Simulation summary

PBE+D3(BJ) predicts that a neutral S monovacancy (V_S) in hexagonal WMoS2Te2 (P-6m2, #187) (simulation box of 24 atoms) (remark: doubtful) has a net spin moment of the cell of 0.274 μB and a largest spin moment on one atom of 0.057 μB.